First-principles data

[DD-RSH-CAM] CuAu-ordered GaAlAs2 (P-4m2), Si on Ga's site, an ordered alloy (remark: this method missed its lab check): q_max (stable charge states) = 1 e, lower end of the stable charge-state range = 0.00 e
[HSE06 hybrid DFT] sapphire (alumina), point defect Ca_{Al} (remark: a lower state may be missing; the carriers may be the host's own; a charge may not be stable; a further charge may be stable; not checked against measurements): q_max (stable charge states) = 1 e